Calculated properties

- Ga4NP2Sb (P-4m2): TM volume 19.4 Å³ per atom
- RuMoW2 (Fm-3m), using the Nb2MoRu cell parameters: GGA-PBEsol electronic density of states near the Fermi level (within about 0.2 eV) 1.191 states/eV per atom, average band velocity magnitude at EF 3.608 10⁵ m/s
- PbCuY3S7 (P63): GGA-PBEsol (remark: doubtful) direction-averaged optical dielectric constant 10.53, orientationally averaged refractive index in the long-wavelength limit 3.245
- In2NAs (P3m1), (10-10) plane strained biaxially by -1.5%: PET-MAD-S 1.6 (machine-learned potential) strain energy per atom 4.544 meV/atom, mean in-plane stress (negative in compression) -2.253 GPa
- InZn2LaMg (I-4m2): WC formation enthalpy -0.37 eV/atom
- NiCoLaAs2 (F222): optB88-vdW electronic density of states near the Fermi level (within about 0.4 eV) 0.845 states/eV per atom, spin polarization near EF -21.94 %, largest atomic spin magnetic moment 0.468 Bohr magnetons
- TiW3C4 (Cmm2): GGA-PBEsol volume 10.3 Å³ per atom
- RuV2TiN4 (P-3m1): SevenNet-0 (machine-learned potential) (remark: without LO-TO splitting) maximum zone-center phonon frequency (no LO-TO splitting) 680 cm^-1